Simulation summary

[HSE06 ΔSCF on r²SCAN+rVV10 geometries] surface-hydroxylated m-HfO2(-111) (2.3 OH_t and 2.3 OH_br per nm²), C atom (in C10H24MoN3; bonded to N and 3 C; C-N 1.49 Å, C-C 1.53 to 1.54 Å) of the adsorbed product of the step O-H* + Mo(NtBu)2(NMe2)2 → O-Mo(NtBu)2(NMe2)* + HNMe2, 0.76 nm⁻² coverage (remark: not checked against measurements; the product may have lower forms): core-level C 1s binding-energy shift (relative to C bonded to N and 3 C in gaseous Mo(NtBu)2(NMe2)2) = -0.34 eV
[DD-RSH-CAM] Si-I, substitutional carbon atom (CSi): only stable charge state q = 0.00 e
[transition-state theory on optB88-vdW//r²SCAN+rVV10] native oxide of molybdenum, modeled as amorphous MoO3 with 4.1 OH per nm², reaction OH* + aniline → NHPh* + H2O, at a gas pressure of 10 Pa, in a 1.46 nm² simulation cell (remark: r2SCAN+rVV10 missed its lab check on sticking probabilities; an electron probably moves on adsorption; an upper limit; one patch of a glass that a learned potential made; the adsorbed molecule is an ion; with estimated vibrations): E_a(from adsorbed state, 250 °C) in the Arrhenius rate law = 1.33 eV, log10 k_fwd (k_fwd in s⁻¹, adsorbed reactant) at 250 °C = -0.9
[PBE0-D3(BJ)] gas-phase reaction AlMe2(dmae) → AlMe2 + dmae, dmae: 2-dimethylaminoethoxo: d_reactant(Al-O), leaving ligand = 1.760 Å, d_reactant(Al-N), leaving ligand = 2.079 Å, total Wiberg-Mayer bond index to the leaving ligand = 1.02, Q_Bader(L), L = leaving ligand, reactant geometry = -0.84 e, ΔE_elec for dissociation into unrelaxed fragments = 591 kJ mol⁻¹
[scalar-relativistic r²SCAN] an isolated pair of neutral Te and Lu atoms, lowest electronic state found, spin-unrestricted: ⟨S²⟩(R = 0.4 Å) = 0.75, ⟨S²⟩(R = 0.45 Å) = 0.75, ⟨S²⟩(R = 0.5 Å) = 0.76, ⟨S²⟩(R = 0.6 Å) = 0.76, ⟨S²⟩(R = 0.7 Å) = 0.76, ⟨S²⟩(R = 0.8 Å) = 0.75
[r²SCAN + Kubo-Greenwood on PBEsol geometries] RhAl (Pm-3m, #221), randomly placed interstitial H atoms, N_defects/N_sites = 11.8/100, static ions, directional average (remark: not checked against measurements): ρ_res = 46.4 μΩ·cm, concentration-normalised residual resistivity of the defects = 3.9 μΩ cm per % of sites
[r²SCAN with semicore states] low-density amorphous InGaZnO4 (5.53 g/cm³), O atom (bonded to 2 In and 1 Ga at 1.83 to 2.18 Å), pristine, quenched model 7 (remark: such values missed their lab check; a learned potential made the glass): ¹⁷O quadrupolar coupling constant C_Q = 4.44 MHz
[r²SCAN+rVV10] N substituting for O at the 180° domain wall on (010) in ferroelectric orthorhombic (Pca2_1) Hf0.5Zr0.5O2, with the tetragonal pattern reversed and the polar layers in register, which is locally Pbca, cations ordered in planes that alternate along c, at +1% biaxial strain across the polar axis, charge -1, defect at (0.25, 0.25, 0.25) of the non-polar parent's cell, 4-fold O site, one defect per 53 Å² of wall, wall moving with oxygen crossing the cation plane (remark: not checked against measurements): barrier to domain-wall motion in the defect-free reference, same wall area = 0.780 eV
[HSE06] vacant N site near the junction of Si4O5N2 with the (001) surface of Si, layer: amorphous Si4O5N2, distance from interface 2: 3.0 Å, bonded atoms: 3 Si (remark: one site in one model; this method missed its lab check): a_iso (29Si, atom with the most spin, q = 0) = -1168.0 MHz
[CCSD(T)//PBE0-D3(BJ)] gas-phase reaction HfCl3(NEtMe) → HfCl2(NEtMe) + Cl (remark: not checked against measurements): bond dissociation enthalpy at 298 K = 511.8 kJ mol⁻¹
[HSE06] Cl on S's site in free-standing monolayer 1T-SnS2 (remark: a carrier spreads over the cell; such sites, shapes and spins missed their lab check): overall spin moment when the charge is 0 = 1 Bohr magnetons, Cl–Sn bond length to the nearest neighbor (q = 0) = 2.77 Å, q_Bader(Cl), charge state 0 = -0.65 e
[r²SCAN ΔSCF on r²SCAN+rVV10 geometries] Mo(110)-(2×1) with 0.5 ML of O in threefold hollow sites, Al atom (bonded to 3 C, and to O of the surface) of intact adsorbed AlMe3, 0.89 nm⁻² coverage (remark: not checked against measurements; at best metastable, as a reacted form is lower): core-level Al 2p3/2 binding-energy shift (relative to Al bonded to 3 C in gaseous AlMe3, after adding the adsorbate-free surface's work function) = -1.40 eV, initial-state part of the Al 2p3/2 shift (relative to Al bonded to 3 C in gaseous AlMe3, after adding the adsorbate-free surface's work function) = 0.81 eV, final-state (screening) part of the Al 2p3/2 shift (relative to Al bonded to 3 C in gaseous AlMe3, after adding the adsorbate-free surface's work function) = -2.21 eV
[transition-state theory on RPBE//r²SCAN+rVV10] α-phase Al2O3(0001) surface after hydroxylation, with an areal density of bridging OH of 15.3 nm⁻², reaction O-SiMe3* + NH3 → O-H* + SiMe3(NH2) (inhibitor's displacement; following O-H* + SiMe3(NMe2) → O-SiMe3* + HNMe2; the grafted Si is bonded to one O of the surface), lateral cell area of 1.37 nm² (remark: not checked against measurements): log10 of the reaction rate per free site in s⁻¹ from the gas at 1 Torr and 100 °C = -27.7, log10 of the reaction rate per free site in s⁻¹ from the gas at 1 Torr and 200 °C = -21.5, log10 of the reaction rate per free site in s⁻¹ from the gas at 1 Torr and 300 °C = -17.4, log10 of the reaction rate per free site in s⁻¹ from the gas at 1 Torr and 400 °C = -14.6
[optB88-vdW//rev-vdW-DF2] the reaction hfac* → CHC(CF3)O* + CF3CO* on Ir(211), hfac: hexafluoroacetylacetonate (remark: the same calculation in rev-vdW-DF2 missed its lab check): E_TS − E_IS, with the adsorbed reactant as initial state = 0.59 eV
[r²SCAN] alpha-quartz SiO2 (P3221), Ag on Si's site, in its lowest form at each charge (remark: the supercell may bias an open shell's anisotropy; not checked against measurements): algebraically smallest eigenvalue of P_ij, the elastic dipole tensor, in the -2 charge state with E_F at the valence-band edge (positive if the crystal expands) = 0.8 eV, intermediate principal component of the defect elastic dipole in charge state -2, Fermi energy at the valence-band maximum, positive for a defect that expands the host = 3.6 eV, highest elastic dipole principal value for the defect with charge -2, Fermi level at the top of the valence band (expansion positive) = 9.0 eV
[r²SCAN + T-matrix and Boltzmann transport] c-BN, carbon substitutional on nitrogen (CN), q = -1, n_def = 1 × 10²⁰ cm⁻³, no scattering by free carriers (remark: this method missed its lab check on dopants that give free carriers): LTC at room temperature with the defect modelled solely by its mass difference ΔM = 808 W m⁻¹ K⁻¹
[rev-vdW-DF2] elementary step CH2CC* + O* → CHCC* + OH* on W(110) (remark: not checked against measurements): Δ_rE for separately adsorbed species = 0.99 eV
[DD-r²SCAN] 4H-SiC, oxygen–arsenic complex (OC–AsSi), lowest-energy structure taken separately for each charge (remark: the pair may not be bound; not checked against measurements): algebraically smallest eigenvalue of P_ij, the elastic dipole tensor, in the +3 charge state with E_F at the valence-band edge (positive if the crystal expands) = -2.4 eV, intermediate principal component of the defect elastic dipole in charge state +3, Fermi energy at the valence-band maximum, positive for a defect that expands the host = 4.9 eV, highest elastic dipole principal value for the defect with charge +3, Fermi level at the top of the valence band (expansion positive) = 4.9 eV
[PBEsol] polar orthorhombic (Pca21) Hf0.5Zr0.5O2 with Nb on 12.5% of the cation sites and N on 6.25% of the anion sites, σ = 0, Hf14Zr14Nb4O60N4 SQS (one configuration), monodomain, direction 1 = longest axis, direction 3 = +P defined from the fluorite structure (remark: not checked against measurements): piezoelectric tensor component d33 = -1.4 pm/V, piezoelectric tensor component d31 = -3.6 pm/V, piezoelectric tensor component d32 = -2.6 pm/V, piezoelectric tensor component d15 = -4.3 pm/V, piezoelectric tensor component d24 = 9.6 pm/V, substrate-clamped piezoelectric response d33,f along c = -3.34 pm/V
[r²SCAN+rVV10] Nb(110) with 3.3 F per nm² on its terrace, etch step *NbF3 + *F → NbF4(g) (the Nb is an adatom, and takes F from the terrace), 1.23 nm² cell: Nb-F separation at the saddle point (bond formed in the reaction) = 2.41 Å, Nb-F distance at the transition state, a bond that the reaction breaks, shorter of two = 2.31 Å, r‡(Nb-F), longer of two cleaved bonds = 2.69 Å, minimum possible magnitude of the TS imaginary frequency = 69 cm⁻¹
[HSE06//r²SCAN+rVV10] reconstruction of the clean β-phase Ga2O3 (010) face, with 5.1 O removed per nm² and 2 F put in place of each, removal of one surface atom as GaF3(g), A = 1.37 nm² per surface cell (remark: not checked against measurements; a rebuilt layer, which a real surface needn't reach; an upper bound): energy of removal at the most favourable site found, using surface ligands where any are needed = 3.69 eV
[LC-ωPBE-D3(BJ)/SMD//B3LYP-D4 with no outer waters] the aqueous conversion of [CoCl3(OH)(H2O)2]⁻ (octahedral, singlet) to [CoCl3(OH)(H2O)]⁻ (trigonal bipyramidal, quintet), balanced by liquid water (remark: not checked against measurements; a closed shell was kept, though an open one is lower): change in standard Gibbs free energy at 25 °C = -35.3 kJ mol⁻¹
[ωB97M-V//ωB97X-D3(BJ)] gas-phase dissociation SnMe2(NMe2)⁺ → SnMe(NMe2)⁺ + CH3 (remark: not checked against measurements): dissociation energy at 0 K = 2.72 eV
[r²SCAN] N vacancy close to the interface between SiO2 and the underlying Si3N4, layer: amorphous Si3N4, distance from interface 2: 3.6 Å, bonded atoms: 3 Si (remark: one site in one model; the same calculation in HSE06 missed its lab check): thermodynamic charge-state transition energy (0/-1) measured from the valence band top of amorphous Si3N4 = 2.31 eV